Simulation summary

BeZn4S4Te in R3m (-2.4% uniaxial strain along [11-20]) was studied in DFT-HSE06, where its lowest ω_opt(Γ) (< 0 if imaginary) equals 37.73 1/cm.

Within DD-RSH-CAM, AlYO₃ in R-3c, No. 167 is found to have a calculated minimum vertical band gap of 8.374 eV.

CdPb₂O₂I₂ in C2/m, No. 12 was studied in r2SCAN+rVV10, where its lowest ω_opt(Γ) (< 0 if imaginary) equals 48.94 1/cm.

TiZrAs in I4/mmm, No. 139 (under 15 GPa pressure) was studied in DFT-r2SCAN, where its length of lattice vector a equals 3.666 angstrom, its cell parameter along the c axis equals 14.48 angstrom, its theoretical density equals 7.303 g/cm^3, its ⟨dNN⟩ equals 2.636 angstrom, its shortest As–neighbor distance in the first coordination shell equals 2.622 angstrom and its d_max from As to its first coordination shell equals 2.764 angstrom. Experiment gives TiZrAs (La2Sb type, I4/mmm) at ambient pressure a = 3.793, c = 14.802 Å.

Within rVV10, GeMoTe₃ in R-3, No. 148 is found to have a lowest ω_opt(Γ) (< 0 if imaginary) of 29.59 1/cm.

BaSe in P63/mmc was studied in DFT-PBEsol, where its Hill-averaged shear modulus GH equals 20.32 GPa, its polycrystalline Young's modulus (Hill) equals 51.90 GPa, its C11 equals 57.70 GPa, its C12 equals 29.00 GPa and its C13 equals 22.54 GPa.

LiKGeF₆ in P312, No. 149 was studied in DFT-r2SCAN, where its conduction-band effective mass equals 0.70 m₀.

Ti₂B in R-3m, No. 166 was studied in DFT-r2SCAN, where its lowest ω_opt(Γ) (< 0 if imaginary) equals 257.1 1/cm.